r2SCAN+rVV10 predicts that Rb6CrP4 (P6_3mc) has an average Bader charge of Rb of 0.73 e, an average Bader charge of Cr of 0.95 e and an average Bader charge of P of -1.34 e.

r2SCAN+U gives CeUCl6 (P-6) an average Bader charge of Ce of 2.13 e, an average Bader charge of U of 2.16 e and an average Bader charge of Cl of -0.71 e.

r2SCAN meta-GGA predicts that Sr4AlTaO8 (Cmmm) has an average Bader charge of Sr of 1.59 e, an average Bader charge of Al of 2.59 e, an average Bader charge of Ta of 2.95 e and an average Bader charge of O of -1.49 e.

r2SCAN+rVV10 predicts that FrCuAmS3 (Cmcm) has an average Bader charge of Fr of 0.83 e, an average Bader charge of Cu of 0.52 e, an average Bader charge of Am of 1.75 e and an average Bader charge of S of -1.03 e.